- Mg2Zr3O8 [C2/m, no. 12]: DFT (PBEsol) incompressibility 123 GPa
- Ni8Li3Cu [P-3m1, no. 164]: PET-OMat-S (machine-learned potential) incompressibility 125 GPa
- Al5Sb3Se3 [Pmm2, no. 25]: PET-MAD-S 1.6 (machine-learned potential) incompressibility 36 GPa
- Sr2CaSbBrCl2 [P4/mmm]: PBEsol+D3 incompressibility 33 GPa
- RuPdP [F-43m, no. 216]: BLYP incompressibility 163 GPa
- La2CuZnAl6 [P4mm, no. 99]: DFT (PBEsol) incompressibility 83 GPa
- KYTe2 [P-3m1, no. 164]: PET-OMat-S (machine-learned potential) incompressibility 27 GPa
- Ir4SeS3F4 [R3m, no. 160]: rVV10 incompressibility 57 GPa